| formula | space group | functional | result |
|---|---|---|---|
| rhombohedral NiRhF6 | #148 | r2SCAN+U | Bader volume averaged over Ni sites 8.6 Å^3; Bader volume averaged over Rh sites 10.4 Å^3; Bader volume averaged over F sites 12.7 Å^3 |
| tetragonal ordered Ga0.5Al0.5P | #122 | r2SCAN | zz component of the Ga electric-field-gradient tensor in its principal axis system -0.03 ×10²¹ V/m²; (Vxx − Vyy)/Vzz at the Ga site 0.00; Ga quadrupolar coupling magnitude 0.123 MHz; max. NQR freq. (Ga) 0.062 MHz; zz component of the Al electric-field-gradient tensor in its principal axis system 0.008 ×10²¹ V/m²; (Vxx − Vyy)/Vzz at the Al site 0.00 |
| Pt2CuZn4 | P21/c | r2SCAN | ρλ along the worst axis 20.3 ×10⁻¹⁶ Ω m² |
| AgCoF3 | C2/m | r2SCAN+U | B0 70 GPa |